Task: estimate the DFT-PBE result for orthorhombic ordered Ge₀.₅Si₀.₅O₂ [Cmmm] (applied [001]–[100] shear of +3.38%).
Answer: energy relative to the unstrained structure 6.554 meV atom⁻¹ and shear stress τ 6.947 GPa